- 5L-MoS$_2$ in the AbA/BaB/AcA/BaB/AbA stacking configuration, bottom-up stacking notation, uppercase anions: DFT (LDA) (remark: not checked against measurements; the LDA lacks long-range dispersion) interlayer binding energy (per interface) 12.73 meV/Å²
- fluorinated wurtzite ZnO(10-10), with 11.9 F per nm², reaction Zn* + 2 F* + 2 HCl(g) → Zn vacancy + ZnCl2(g) + 2 HF(g) at a top Zn atom (originally bonded to 4 F and 1 O), 1.34 nm² cell: HSE06-D3(BJ)//r2SCAN+rVV10 (remark: r2SCAN+rVV10 missed its lab check on which materials etch; the surface is metastable, as it has a lower form) overall reaction energy per atom removed 1.14 eV
- monoclinic HfO2 (P21/c), Fe on Hf's site, charge +1, spin 5/2, about C1 symmetry, nucleus: O with 1 Fe at 1.80 Å and 2 Hf at 2.15 to 2.19 Å, 1.8 Å from the atom with the most spin: DFT-HSE06 isotropic ¹⁷O hyperfine coupling a -6.53 MHz, axial ¹⁷O hyperfine coupling b (A∥ = a + 2b) -4.16 MHz, quadrupole coupling eQVzz/h of ¹⁷O -5.31 MHz, field-gradient asymmetry η 0.22, net spin on the atom (in its Voronoi cell) 0.121 electrons, net s spin on the atom (in its PAW sphere) 0.004 electrons
- gaseous Ru(CO)3(CNMe), name: tricarbonyl(methyl isocyanide)ruthenium: ωB97X-D3(BJ) shortest Ru-C distance (center to ligand) 1.902 Å, longest Ru-C distance (center to ligand) 2.019 Å, smallest C-Ru-C angle 91 degrees, largest C-Ru-C angle 173 degrees
- Si, C$_{Si}$–Va$_{Si}$ complex, charge state -2, C1 symmetry, close to Cs: DFT-r2SCAN (remark: the ground state's spin is unsure) mean distance from C to 3 Si neighbours (for the defect's C, 64-site cell, one k-point) 1.875 Å, net spin moment 0 μB
- bare Ru(0001), reaction [C5H6O2]H* + TiCl4 → [C5H6O2]TiCl3* + HCl at a full inhibitor layer of acetylacetone (enol) (bound by Hacac → C5H7O2* + ½ H2; 2.5 per nm²), 1.57 nm² cell, gas at 10 Pa: transition-state theory on r2SCAN+rVV10 (remark: not checked against measurements; from a constrained structure, not a true saddle; the top may be a constrained point on the way into the layer; with estimated vibrations) Arrhenius activation energy of the reaction from the adsorbed state (250 °C) 0.30 eV, log10 of the prefactor of the reaction from the adsorbed state in s⁻¹ (250 °C) 13.0, log10 of the rate constant of the reaction from the adsorbed state in s⁻¹ (250 °C) 10.1, log10 of the reaction probability per collision (250 °C) -2.0
- a-In-Ga-O (In:Ga = 3:1) containing an H_i defect, In–H configuration (1.69 Å), 2.28 Å between H and the closest O, charge state q = -1: DFT-r2SCAN (remark: a learned potential made the glass; this method's wavenumbers just missed their lab check) highest harmonic wavenumber of H 1933 cm-1, Bader charge of H -0.34 e
- Mo(110) slab with a p(2×1) array of O adatoms in threefold-coordinated hollows (½ monolayer), surface Mo atom (bonded to O and 10 Mo, and to 2 Si of the adsorbate; 1.0 Å below the adsorbate-free surface's top heavy atom) beside intact adsorbed Si2H6, coverage 0.89 × 10¹⁴ cm⁻²: RPBE ΔSCF on r2SCAN+rVV10 geometries (remark: its lab check passed, but had no case like this; partly dissociated, with a bond stretched by over 18%) core-level Mo 3d5/2 binding energy (from the Fermi level, calibrated to one measured line) 227.96 eV, core-level Mo 3d5/2 binding-energy shift (relative to the substrate's own line) 0.06 eV
- amorphous In-Ga-Zn oxide (In:Ga:Zn = 2:1:2), O atom (bonded to 2 In and 2 Zn; 3.14 Å from the defect) at interstitial H (charge -1; as a hydroxyl; nearest metals Zn at 2.5 Å, In at 2.7 Å, Ga at 2.7 Å, Ga at 2.9 Å and Ga at 3.0 Å): LAK on r2SCAN geometries (remark: such values missed their lab check; a learned potential made the glass; it may ionize in a larger cell; metals trap two of the electrons, and in HSE06 such forms are almost never as stable as charge +1; includes a lasting rearrangement of the glass) quadrupole coupling C_Q of ¹⁷O 2.31 MHz
- low-density amorphous InGaZnO$_4$ (5.53 g/cm³), O atom (bonded to 1 In and 2 Ga; 3.79 Å from the defect) at an O vacancy holding one H (charge +1; as H on metal; the missing O was bonded to 2 In, 1 Ga and 1 Zn; nearest metals Ga at 1.7 Å, Zn at 2.0 Å, In at 2.6 Å, In at 2.9 Å and Ga at 3.2 Å): LAK on r2SCAN geometries (remark: such values missed their lab check; a learned potential made the glass) quadrupole coupling C_Q of ¹⁷O 5.16 MHz
- the first transition state in the aqueous cleavage of the Si-N bond of Si(NHSiH3)2F-NHSiH3 (a cluster model of silicon nitride) by HF2⁻ with NH4⁺, 3 further explicit waters, etchant at 1 mol/L, its parts already together, associative path; at this point: Si-F forms: B3LYP-D4/C-PCM Si-N distance (bond to the leaving group) 1.713 Å, magnitude of the imaginary frequency 75 cm-1, Si-F distance (forming bond) 2.354 Å, angle between the forming bond and the bond to the leaving group 86 degrees
- monoclinic (P21/c) HfO2 with La on 12.5% of the cation sites, Ge on 6.25% of the cation sites and compensating vacancies on 3.12% of the O sites, stress-free, one quasi-random Hf26La4Ge2O62 cell: r2SCAN+rVV10 (remark: the monoclinic phase is strongly distorted) mean static permittivity (at fixed strain) 19.5, lowest principal static permittivity (at fixed strain) 16.0, middle principal static permittivity (at fixed strain) 20.5, highest principal static permittivity (at fixed strain) 22.1
- a-SiO$_2$ surface at a coverage of 4.1 OH/nm², band of the Si-O stretch of OH bonded to Si (mixed with the motion of the slab's own bonds; symmetric Si-O stretch of OH bonded to Si; 4 modes per cell) at the reacting site before the step O-H* + HfCl4 → O-HfCl3* + HCl, cell covering 1.5 square nanometres: r2SCAN+rVV10 (remark: one small patch, and a learned potential made the glass) mean length of the stretching bonds 1.619 Å, Cartesian force constant between the bond's two atoms (along the bond) 28.3 eV/Å², share of the named motion in the band 49 %
- Ti$_2$TlC MAX phase, crystal structure from r2SCAN: PBEsol + Boltzmann transport with a constant mean free path (remark: the same calculation in r2SCAN missed its lab check; so anisotropic that a polycrystal's value can lie far from the mean) apparent carrier density from the size of the mean Hall coefficient at 295 K 1.76 ×10²² cm⁻³, Hall mobility at 295 K per nm of mean free path 1.73 cm²/(V s)
- amorphous SiBCN with 8 at.% H (Si$_{28}$B$_{24}$N$_{54}$C$_8$H$_{10}$ model), reaction Si-C + NH3 → Si-NH2 + H-C of one molecule with one Si-C bond, at the bond with the lowest-energy activated complex found: r2SCAN on r2SCAN+rVV10 geometries (remark: barely checked against measurements; the glass is a bond-switching model; this glass's gap and easiest reactions may be those of defects; probably about 0.2 eV too low, to judge by coupled cluster on molecules; the attacked bond doesn't fully break) activation barrier (from the molecule's lowest state beside the bond) 1.41 eV
- Al3Zr (I4/mmm), off-center H on Al's site, the 4e Al site, D023 structure: RPBE (remark: not checked against measurements) formation energy relative to that of H's most stable site (extreme Al-rich limit, where a native defect costs no energy) 1.53 eV, formation energy relative to that of H's most stable site (extreme Zr-rich limit, where a native defect costs no energy) 0.63 eV, formation energy relative to that of H's most stable site (chemical potentials midway between their two extremes) 1.04 eV
- unsupported monoclinic θ-Al$_2$O$_3$($\bar{2}$01) film (C2/m, 2 cation layers), indexing cell: 11.8 × 2.9 × 5.6 Å, adsorbates: none: r2SCAN+rVV10 (remark: not checked against measurements; the film left that phase as it relaxed, and what it became depends on the search) mean bond length of O bound to 3 cations (at the face with the lower vacuum level) 1.84 Å, mean Bader charge of O bound to 3 cations (at the face with the lower vacuum level) -1.66 e
- β-phase Si$_3$N$_4$ (0001) surface functionalized with NH$_2$ at 6.0 groups/nm² and NH at 6.0 groups/nm², etch step (*N)2(*NH)ZrF + HF(g) + H2O(g) → (*N)2ZrF2···*NH2 + H2O(g) (HF adding across the Zr-N back bond (to *NH), with H2O as the proton's relay; Zr in place of the reacting Si atom; the site also has a dative bond to *NH), computational cell spanning 1.50 nm² in the surface plane: HSE06-D3(BJ)//r2SCAN+rVV10 with a ωB97M-V cluster correction (remark: r2SCAN+rVV10 missed its lab check on barriers) activation barrier (from the adsorbed state) 0.51 eV, transition-state energy (relative to the separated reactants) -0.73 eV, reverse barrier (from the adsorbed products) 1.30 eV
- solid Zr(C6H6NO)2(NMe2)2 (C6H6NO has SMILES Cc1cccc([O-])n1), hypothetical molecular crystal built by substitution into the Ti analogue's structure, P$\bar{1}$, 2 f.u. per primitive cell: PBE0-D4//rev-vdW-DF2 (remark: the same calculation in rev-vdW-DF2 missed its lab check on differences between like compounds) static sublimation energy (no vibrations) 116.6 kJ/mol, sublimation enthalpy at 298 K (estimated as the static energy minus 2RT) 111.7 kJ/mol, D4 dispersion part of the static sublimation energy 129.4 kJ/mol
- amorphous oxide with a metal composition of In:Ga:Zn = 4:1:1, In atom (bonded to 6 O; to 5 O without the defect; 2.72 Å from the defect) at interstitial H (charge +1; as a hydroxyl; nearest metals Zn at 2.3 Å, In at 2.6 Å, Ga at 2.7 Å, In at 2.7 Å and In at 2.9 Å): HSE06 on r2SCAN geometries (remark: such values missed their lab check, which had only other elements; a learned potential made the glass; includes a lasting rearrangement of the glass) quadrupole coupling C_Q of ¹¹⁵In 313 MHz
- cubic Ag (Fm$\bar{3}$m), Mn$_{Ag}$ center: PBEsol + defect scattering theory (remark: the functionals differ widely) residual resistivity in the dilute limit 3.03 μΩ cm per at.%
- AlN(10-10), with one NH2 on each top Al and one H on each top N, reaction N-AlMe2* + N → N-AlMe(CH2)* + NH (hydrogen abstraction by a radical; following N-H* + AlMe3 → N-AlMe2* + CH4; the grafted Al is bonded to one N and one NH2 of the surface), 0.93 nm² cell: transition-state theory on HSE06-D3(BJ)//r2SCAN+rVV10 (remark: not checked against measurements) log10 of the rate of crossing the barrier in s⁻¹ (from the gas at 1 Torr, per free site, 100 °C) -2.0, log10 of the rate of crossing the barrier in s⁻¹ (from the gas at 1 Torr, per free site, 200 °C) -0.5, log10 of the rate of crossing the barrier in s⁻¹ (from the gas at 1 Torr, per free site, 300 °C) 0.5, log10 of the rate of crossing the barrier in s⁻¹ (from the gas at 1 Torr, per free site, 400 °C) 1.2
- cubic Al-Lu compound Al$_2$Lu (Fd$\bar{3}$m), Lu$_{i}$ center, with one aluminum atom dislodged from its original site: RPBE + defect scattering theory (remark: not checked against measurements; less reliable, as a host atom has left its site) residual resistivity in the dilute limit 49.4 μΩ cm per at.%
- stack of SiO2 on GaN(1-100), interface no. 1: DFT-HSE06 (remark: one small model of the interface; this method missed its lab check) valence band offset (VBM of GaN less that of amorphous SiO2) 0.89 eV, conduction band offset (CBM of amorphous SiO2 less that of GaN) 3.37 eV